Calculated properties

compound & symmetry & method & calculated band gap [eV] \\
\hline
ordered In$_{1.5}$Ga$_{0.5}$O$_{3}$ & R3 & HSE06 & 3.01 \\